Crystal	Symmetry	Method	Remark	E_form [eV per atom]
Mo-Ni compound MoNi3	Pmmm, orthorhombic	PBEsol	-	-0.03
SrCaAuSb (strontium calcium gold antimonide)	F-43m, cubic	PBEsol	-	-0.90
Zn2Si2P2SbAs	C2, monoclinic	vdW-DF-cx	doubtful: it includes the strain energy of another functional's geometry	-0.12
InAl3N3As	Pm	PET-OMAD-S (machine-learned potential)	-	-0.70
Ta-Ni-Ga compound TaNiGa	F-43m, cubic	HSE06	-	-0.39
Ca6S5Se	C2/m, monoclinic	LDA	doubtful: it includes the strain energy of another functional's geometry	-2.29
Hf-Cr-Mn compound Hf2Cr3Mn	R-3m, rhombohedral	optPBE-vdW	-	-0.16
BaMgGa3	I-4m2	mBEEF	-	-0.43